Computed values

Q: What does PET-OMat-S (machine-learned potential) give for Al2GaBN4 (Imm2)?
A: The minimum optical phonon frequency ω_min at the Γ point (imaginary modes negative) is -88.64 1/cm.

Task: estimate the MACE-MPA-0+D3(BJ) (machine-learned potential) result for SnSi3O8 (C2).
Answer: minimum optical phonon frequency ω_min at the Γ point (imaginary modes negative) 74.30 1/cm

Task: estimate the PBE0 result for GdBi2O4Cl (P4/mmm) (-3% biaxial strain in the (001) plane).
Answer: minimum optical phonon frequency ω_min at the Γ point (imaginary modes negative) 61.88 1/cm

Task: estimate the MACE-MPA-0 (machine-learned potential) result for Zn3CdO4 (P-4m2).
Answer: minimum optical phonon frequency ω_min at the Γ point (imaginary modes negative) 66.22 1/cm

Q: What does PET-OMat-S+D3(BJ) (machine-learned potential) give for Sc2MgS4 (R-3m)?
A: The minimum optical phonon frequency ω_min at the Γ point (imaginary modes negative) is 23.60 1/cm.

Task: estimate the PET-OMAD-S (machine-learned potential) result for Ag3PS4 (P-43m).
Answer: minimum optical phonon frequency ω_min at the Γ point (imaginary modes negative) 38.47 1/cm

Task: estimate the EAM (force field) result for W3Co4Ag (P3m1).
Answer: minimum optical phonon frequency ω_min at the Γ point (imaginary modes negative) 34.03 1/cm

Q: What does MACE-MPA-0 (machine-learned potential) give for Mo3Ru4Co (Cmm2)?
A: The minimum optical phonon frequency ω_min at the Γ point (imaginary modes negative) is 53.53 1/cm.

Q: What does MACE-MPA-0 (machine-learned potential) give for CoCu3Al4 (Cmmm)?
A: The minimum optical phonon frequency ω_min at the Γ point (imaginary modes negative) is 88.51 1/cm.

Q: What does PET-OMAD-S+D3(BJ) (machine-learned potential) give for InBr (Cmcm) (-4.5% biaxial strain in the (010) plane, other dimensions held)?
A: The minimum optical phonon frequency ω_min at the Γ point (imaginary modes negative) is 32.43 1/cm.

Q: What does PBEsol give for AgPdNb (I4mm)?
A: The minimum optical phonon frequency ω_min at the Γ point (imaginary modes negative) is 142.1 1/cm.

Task: estimate the PBEsol result for an ultrathin sheet of GeSeTe.
Answer: minimum optical phonon frequency ω_min at the Γ point (imaginary modes negative) 74.89 1/cm

Task: estimate the r2SCAN result for half-Heusler YNiBi (F-43m).
Answer: minimum optical phonon frequency ω_min at the Γ point (imaginary modes negative) 148.0 1/cm

Q: What does MACE-MPA-0 (machine-learned potential) give for Sb2Se (C2/m) (remark: doubtful: it relaxed to a cell whose proportions differ from the given one's by over 8%)?
A: The minimum optical phonon frequency ω_min at the Γ point (imaginary modes negative) is 19.76 1/cm.

Q: What does SevenNet-l3i5 (machine-learned potential) give for Al7As4Sb3 (R3)?
A: The minimum optical phonon frequency ω_min at the Γ point (imaginary modes negative) is 73.75 1/cm.

Q: What does rev-vdW-DF2 give for beta-InSe (at 2 GPa)?
A: The minimum optical phonon frequency ω_min at the Γ point (imaginary modes negative) is 22.13 1/cm.